Simulation summary

| Formula | Symmetry | System | Method | Remark | Result |
|---|---|---|---|---|---|
| NaErS2 | R-3m, No. 166 | sodium vacancy defect (Vac_Na), at the chemical potential limit most favorable to the defect | r2SCAN with HSE06 band edges | further charges may be stable | formation energy with Fermi level at valence band top (charge +1) 1.42 eV; formation energy with Fermi level at valence band top (charge 0) 1.49 eV; formation energy with Fermi level at valence band top (charge -1) 1.80 eV |
| β-Ga2O3 | C2/m | Ga vacancy, site 4i at 0.09 0 0.29, in the growth that favours it most | r2SCAN with HSE06 band edges | further charges may be stable | formation energy with Fermi level at valence band top (charge +3) 2.42 eV; formation energy with Fermi level at valence band top (charge +2) 3.02 eV; formation energy with Fermi level at valence band top (charge +1) 4.25 eV; formation energy with Fermi level at valence band top (charge 0) 6.09 eV; formation energy with Fermi level at valence band top (charge -1) 7.98 eV; formation energy with Fermi level at valence band top (charge -2) 9.62 eV |
| MgZnS2 | P-4m2, No. 115 | sulfur-on-zinc antisite defect (S_Zn), at the chemical potential limit most favorable to the defect | r2SCAN with HSE06 band edges | - | formation energy with Fermi level at valence band top (charge +3) 1.23 eV; formation energy with Fermi level at valence band top (charge +2) 0.88 eV; formation energy with Fermi level at valence band top (charge +1) 1.28 eV; formation energy with Fermi level at valence band top (charge 0) 2.18 eV; formation energy with Fermi level at valence band top (charge -1) 4.37 eV; formation energy with Fermi level at valence band top (charge -2) 6.65 eV |
| YSbSe3 | P21/m | Sb vacancy, in the growth that favours it most | r2SCAN+rVV10 with HSE06 band edges | - | formation energy with Fermi level at valence band top (charge +1) 1.84 eV; formation energy with Fermi level at valence band top (charge -2) 2.58 eV; formation energy with Fermi level at valence band top (charge -3) 3.01 eV |